Ac2O3 in Ia-3
functional: r2SCAN
hydrogenic donor binding energy: 37.9 meV
effective donor Bohr radius a$_D$: 12.7 Å
static relative permittivity ε$_r$ screening a point charge: 14.7

tetragonal silver indium selenide AgIn$_5$Se$_8$ in P$\bar{4}$2m
functional: r2SCAN+rVV10
hydrogenic donor binding energy: 14.3 meV
effective donor Bohr radius a$_D$: 45.1 Å
static relative permittivity ε$_r$ screening a point charge: 11.2